First-principles data

compound & space group & theory & atomic volume [Å³/atom] \\
\hline
tetragonal MgZnSe₂ & P4/mmm, no. 123 & PET-OMAD-S (machine-learned potential) & 19.3 \\